Calculations on Co migration in bulk fcc Rh with r²SCAN (remark: this method missed its lab check) yield a Co_Rh–V_Rh pair migration barrier of 1.65 eV.